At the LAK on r2SCAN geometries level, a Ga atom (bonded to 5 O; 2.60 Å from the defect) at interstitial H (charge +1; as a hydroxyl; nearest metals Ga at 2.3 Å, Zn at 2.5 Å, Zn at 2.6 Å, Ga at 2.6 Å and Zn at 2.8 Å) in amorphous InGaZnO4 (cooled at 270 K/ps) (remark: such values missed their lab check; a learned potential made the glass; includes a lasting rearrangement of the glass) shows a ⁷¹Ga quadrupolar coupling constant C_Q of 13.2 MHz.